DFT results

With DFT-LDA, we obtain for BiIn3Sb2S6 (Cm) an energy of mixing from InBiS2 and InSbS2 in the R3m structure of -0.737 meV/atom.